Computed values

barium diselenide(20-1) slab (C2/c, No. 15), terminated by Se over Ba
functional: r²SCAN+rVV10
surface energy: 0.68 J m⁻²

cubic perovskite strontium chromite (Pm-3m, No. 221)
functional: r²SCAN
V/N: 11.1 Å³ per atom

baddeleyite-type hafnium oxide, Ca substitutional on Hf paired with a C substitutional on O
functional: r²SCAN
remark: the host may rearrange around C_O–Ca_Hf(+1)
(+/2+) thermodynamic transition level above the valence band edge: 2.21 eV
(0/+) thermodynamic transition level above the valence band edge: 2.56 eV

F2 Mn3 O4 Si1(100) slab (Pnma, No. 62), terminated by 2 F over MnO, from the bulk band edges
functional: HSE06
CBM depth below vacuum: 2.58 eV

Mg2 Sb2 Sr1 (P-3m1, No. 164), Mg on the Sr site, at the chemical potential limit most favorable to the defect
functional: r²SCAN+rVV10 with HSE06 band edges
formation energy in the 0 charge state with the Fermi level at the valence band maximum: 0.41 eV

MgAlRhO4 (Fd-3m, No. 227), random alloy
functional: r²SCAN
ΔH_mix: -4.5 meV atom⁻¹
ΔH_mix/[x(1 − x)]: -0.063 eV per shared site
mass per unit volume: 5.04 g/cm3
departure of the cell volume from Vegard's law (positive if larger): 0.0 %

Nb2 Pt1 Rh1(001) slab (I4/mmm, No. 139), terminated by 2 Nb over RhPt
functional: r²SCAN
WF: 4.75 eV

thenardite-type silver sulfate, O and S on each other's sites, charge: 0
functional: r²SCAN
remark: ends as another defect, in which an exchanged atom lies far from the site that it was given
site-exchange energy for two neighboring atoms: 9.73 eV

Ag2 In1 O4 Sc1 (P-3m1, No. 164), H interstitial, reservoirs: phases into which the host would decompose
functional: r²SCAN with HSE06 band edges
formation energy for EF in the middle of the band gap: 1.26 eV

Ge1 O4 Ti1 (P21/c, No. 14), Pm substitutional on Ti
functional: r²SCAN with HSE06 band edges
remark: further charges may be stable
zero-phonon line (ZPL) for electron capture at q = 0: 2.70 eV
E_rel (e⁻ capture at q = 0): 1.17 eV
mean phonon energy ħω for electron capture at q = 0: 65 meV
lower limit on the Huang–Rhys factor for electron capture by a center of charge 0: 18.0
classical barrier for nonradiative electron capture in the 0 charge state: 0.50 eV
free-to-bound emission peak (radiative electron capture, initial q = 0): 1.52 eV

wurtsalt ZnZrN2 (P3m1), Nb on Zr's site
functional: DD-RSH-CAM
remark: further charges may be stable
(0/+) thermodynamic transition level above the valence band edge: 2.40 eV
(0/+) thermodynamic transition level below the conduction band edge: 0.99 eV
(-/0) thermodynamic transition level above the valence band edge: 2.79 eV
(-/0) thermodynamic transition level below the conduction band edge: 0.60 eV

kesterite copper zinc germanium sulfide(112) slab (I-4, No. 82), terminated by 3 S (out of 4 S) over Cu2ZnGe, from the bulk band edges
functional: HSE06
ionization potential: 6.38 eV